Computed values

| compound | space group | system | method | remark | result |
|---|---|---|---|---|---|
| rhombohedral Cd₅S₄Se(112̄0) surface | R3m | 6.3 Å film | GGA-PBE | - | mean nearest-neighbour distance 2.520 angstrom; geometric slab thickness excluding atomic radii 4.775 angstrom; separation of the closest pair of atoms 2.480 angstrom |
| ZrTiO4 | Pmma | (100) surface, 3.9 Å film | GGA-PBEsol | - | mean nearest-neighbour distance 1.891 angstrom; geometric slab thickness excluding atomic radii 2.454 angstrom; separation of the closest pair of atoms 1.753 angstrom |
| Heusler TiCo₂Mn(110) surface | Fm3̄m | 4.1 Å film | GGA-PBE | doubtful | mean nearest-neighbour distance 2.372 angstrom; geometric slab thickness excluding atomic radii 2.170 angstrom; separation of the closest pair of atoms 2.344 angstrom |
| monoclinic BiSbSeTe₂ | C2/m | free-standing 2D crystal, 1 layer | PBE+D3(BJ) | - | mean nearest-neighbour distance 2.984 angstrom; height difference Δz between the highest and lowest atoms 7.194 angstrom; cell parameter a 4.215 angstrom; lattice parameter b 7.315 angstrom |
| Ru5Si3 | Pbam | (100) surface, 10.4 Å film | LDA | - | mean nearest-neighbour distance 2.377 angstrom; geometric slab thickness excluding atomic radii 9.441 angstrom; separation of the closest pair of atoms 2.325 angstrom |
| MgCu2O3 | Pmmn | (010) surface, 9.5 Å film | GGA-PBE | - | mean nearest-neighbour distance 1.963 angstrom; geometric slab thickness excluding atomic radii 7.685 angstrom; separation of the closest pair of atoms 1.904 angstrom |
| SbGaSe2Te | Cm | sheet, 2 layers | PBE+D3(BJ) | - | mean nearest-neighbour distance 2.712 angstrom; height difference Δz between the highest and lowest atoms 15.94 angstrom; average interlayer distance d 9.354 angstrom |
| C54 TiGe2 | Fddd | (010) surface, 6.4 Å film | GGA-PBEsol | - | mean nearest-neighbour distance 2.591 angstrom; geometric slab thickness excluding atomic radii 5.412 angstrom; separation of the closest pair of atoms 2.534 angstrom |
| monoclinic PdNiGe₂(010) surface | P2₁/m | 5.3 Å film | GGA-PBE | - | mean nearest-neighbour distance 2.373 angstrom; geometric slab thickness excluding atomic radii 3.467 angstrom; separation of the closest pair of atoms 2.308 angstrom |
| ScTlS2 | P63/mmc | (11-20) surface, 7.6 Å film | GGA-PBE | - | mean nearest-neighbour distance 2.615 angstrom; geometric slab thickness excluding atomic radii 6.699 angstrom; separation of the closest pair of atoms 2.421 angstrom |
| RuPd4AlI2 | I4/mmm | sheet, 1 layer | PBE+D3(BJ) | - | mean nearest-neighbour distance 2.711 angstrom; height difference Δz between the highest and lowest atoms 7.739 angstrom; cell parameter a 3.894 angstrom |
| orthorhombic Co₂NiSi₆(100) surface | Immm | 3.8 Å film | GGA-PBE | - | mean nearest-neighbour distance 2.299 angstrom; geometric slab thickness excluding atomic radii 2.145 angstrom; separation of the closest pair of atoms 2.288 angstrom |
| orthorhombic Ga₃PAs₂(100) surface | Imm2 | 7.9 Å film | GGA-PBEsol | - | mean nearest-neighbour distance 2.369 angstrom; geometric slab thickness excluding atomic radii 6.499 angstrom; separation of the closest pair of atoms 2.324 angstrom |
| rhombohedral InGa₂Al₂Sb₅(112̄0) surface | R3m | 8.8 Å film | GGA-PBEsol | - | mean nearest-neighbour distance 2.663 angstrom; geometric slab thickness excluding atomic radii 7.695 angstrom; separation of the closest pair of atoms 2.626 angstrom |
| hexagonal WSi₂(0001) surface | P6₂22 | 6.6 Å film | r²SCAN | - | mean nearest-neighbour distance 2.515 angstrom; geometric slab thickness excluding atomic radii 4.538 angstrom; separation of the closest pair of atoms 2.437 angstrom |
| epsilon-Au₃In(100) surface | - | 7.0 Å film | LDA | - | mean nearest-neighbour distance 2.895 angstrom; geometric slab thickness excluding atomic radii 4.982 angstrom; separation of the closest pair of atoms 2.869 angstrom |
| trigonal ScGe₂SbS₅ | P3m1 | free-standing 2D crystal, 2 layers | rVV10 | - | mean nearest-neighbour distance 2.674 angstrom; height difference Δz between the highest and lowest atoms 28.16 angstrom; average interlayer distance d 15.53 angstrom |
| NiAs-type NiS(101̄0) surface | - | 11.8 Å film | GGA-PBEsol | - | mean nearest-neighbour distance 2.303 angstrom; geometric slab thickness excluding atomic radii 10.66 angstrom; separation of the closest pair of atoms 2.285 angstrom |
| monoclinic Si₂CGe(010) surface | Cm | 6.9 Å film | GGA-PBEsol | - | mean nearest-neighbour distance 2.004 angstrom; geometric slab thickness excluding atomic radii 6.932 angstrom; separation of the closest pair of atoms 1.799 angstrom |
| rhombohedral PtCuAl₄(112̄0) surface | R3̄m | 6.2 Å film | GGA-PBEsol | - | mean nearest-neighbour distance 2.471 angstrom; geometric slab thickness excluding atomic radii 4.082 angstrom; separation of the closest pair of atoms 2.446 angstrom |
| hexagonal WTiC₂(112̄0) surface | P6̄m2 | 7.2 Å film | GGA-PBEsol | - | mean nearest-neighbour distance 2.012 angstrom; geometric slab thickness excluding atomic radii 5.907 angstrom; separation of the closest pair of atoms 1.943 angstrom |
| orthorhombic BAs | Fmm2 | free-standing 2D crystal, 4 layers | rVV10 | - | mean nearest-neighbour distance 1.968 angstrom |
| Ni₃In₂Sb₂ | - | slab model of the (001) surface, about 10 Å thick (on the ordered crystal's own axes), with Au for the outermost Ni | GGA-PBE | - | mean nearest-neighbour distance 2.639 angstrom; height difference Δz between the highest and lowest atoms 8.687 angstrom; distance from a substituent to the closest unsubstituted atom of the slab 2.713 angstrom |
| orthorhombic BaZrTe₆ | Amm2 | free-standing 2D crystal, 2 layers | PBE+D3(BJ) | - | mean nearest-neighbour distance 3.093 angstrom; height difference Δz between the highest and lowest atoms 22.70 angstrom; average interlayer distance d 13.06 angstrom |